With ωB97M-V//r²SCAN+rVV10, we obtain for the reaction H2S(g) → SH* + H* (dissociative adsorption; SH goes to the Ga atom and H to the Sb atom) at two bonded surface atoms (bare Ga and bare Sb) on clean GaSb (110) (1.58 nm² cell) (remark: r2SCAN+rVV10 missed its lab check on barriers) a ΔE‡ (from the adsorbed state) of 1.28 eV, a TS energy vs. separated reactants of 0.56 eV and an activation energy for the back reaction of 1.35 eV.

With PBEsol, we obtain for the band of the rock of CH3 bonded to N (mixed with the antisymmetric deformation of CH3 bonded to N; the highest in wavenumber of 3 such; 2 modes per cell) at the reacting site after the step O-Mo(NMe2)3* → O-MoH(NMe2)2* + MeN=CH2 (earlier: Mo(NMe2)4 binds at O-H and loses NMe2 as HNMe2) on α-cristobalite SiO2(101) with 4.9 single silanols per nm² (1.6 nm² cell) (remark: not checked against measurements; the product may have lower forms; rough, from few k-points) an IR intensity per cell summed over both in-plane directions of 4.0 km/mol.

Calculations on the reaction tmm* → CH2CCH2* + CH2* on Hf/N-terminated HfN(100) (tmm: trimethylenemethane) with harmonic transition-state theory on optB88-vdW//rev-vdW-DF2 (remark: the same calculation in rev-vdW-DF2 missed its lab check on barriers) yield a log10 of the forward rate constant in s⁻¹ at 200 °C of -7.6, a log10 of the forward rate constant in s⁻¹ at 300 °C of -3.9, a log10 of the forward rate constant in s⁻¹ at 400 °C of -1.4 and a log10 of the reverse rate constant in s⁻¹ at 300 °C, per site at unit coverages of 6.5.

With LAK on r²SCAN geometries, we obtain for an O atom (bonded to 1 In and 3 Zn at 1.92 to 2.28 Å) in amorphous In-Zn oxide (In:Zn = 1:2) (defect-free, quenched sample 5) (remark: such values missed their lab check; a learned potential made the glass) a ¹⁷O C_Q of 4.00 MHz.

With binary-encounter-Bethe (BEB) theory on G0W0 levels//ωB97X-D3(BJ), we obtain for gaseous CuCl(CO) (name: carbonylchlorocopper) (remark: not checked against measurements) a kiz (Maxwellian, Te = 2 eV) of 2.3e-16 m³/s, a kiz (Maxwellian, Te = 3 eV) of 1.8e-15 m³/s, a kiz (Maxwellian, Te = 5 eV) of 1.1e-14 m³/s and a kiz (Maxwellian, Te = 10 eV) of 5.9e-14 m³/s.

Calculations on the reaction O-Sn(NMe2)3* + H2O → O-Sn(NMe2)2(OH)* + HNMe2 (co-reactant's ligand exchange; following O-H* + Sn(NMe2)4 → O-Sn(NMe2)3* + HNMe2; the grafted Sn is bonded to one O and one OH of the surface) on hydroxylated β-Ga2O3(010) with a terminal-OH coverage of 5.8 per nm² and a bridging-OH coverage of 5.8 per nm² (1.37 nm² cell) with r²SCAN+rVV10 (remark: the reference surface relaxed to a lower form; the saddle may be that of another motion) yield a ZPE correction to the activation barrier, relative to the adsorbed state of -0.08 eV and a difference in zero-point energy between the transition state and the separated reactants of 0.04 eV.

With LAK on r²SCAN geometries, we obtain for an O atom (neighbours Ga at 1.81 Å (which has 4 O), Ga at 1.90 Å (4 O), Zn at 1.93 Å (3 O); 2.77 Å from the defect) at an O vacancy holding one H (charge +1; as H on metal; the missing O was bonded to 2 Ga and 1 Zn; nearest metals Ga at 1.6 Å, Zn at 2.3 Å, Ga at 2.8 Å, Ga at 2.8 Å and Ga at 3.2 Å) in amorphous ternary oxide containing gallium and zinc in a mole ratio of 5 to 1 (remark: such values missed their lab check; a learned potential made the glass) a ¹⁷O C_Q of 4.93 MHz and an EFG tensor asymmetry of 0.88.

With DD-PBE0 on r²SCAN geometries, we obtain for an extra Y atom in amorphous La2O3 (charge +3, mean over cells) (remark: not checked against measurements; a learned potential made the glass; a saddle is unconfirmed; the glass settles at the lowest site, which raises the barrier; a lower path may be missing) a barrier for 10 Å migration out of its deepest site of 5.85 eV.